First-principles data

formula  space group  case  theory  Voronoi atomic spin population ρ [electrons]  atomic s spin population ρs (PAW sphere) [electrons]  PAW-sphere p spin population of the atom [electrons]  d-orbital spin population in the atom's PAW sphere [electrons]
diamond cubic Si  Fd-3m  In on Si's site next to interstitial Fe, charge +1, spin 2, about Cs symmetry, nucleus: In with 4 Si at 2.50 to 2.65 Å and 1 Fe at 2.77 Å, part of the defect, 2.77 Å from the atom with the most spin  HSE06 hybrid DFT  0.086  0.001  0.091  0.008